DFT results

We ran PBEsol on r2SCAN geometries on a primary S recoil in molybdenum sulfide (MoS2) (2H stacking, CN = 3 (Mo), 150-atom cell, 0 K, cell parameters from r2SCAN+rVV10, launched about 3° from a bond line, towards the bonded atom, 3° off the nearest bond, 47° to c, miss distance 0.1 Å from the Mo atom 2.4 Å in front, one MD trajectory, 24.8 eV PKA) (remark: not checked against measurements) and found that its potential energy over the perfect crystal's (at the trajectory's highest frame) is 18.22 eV.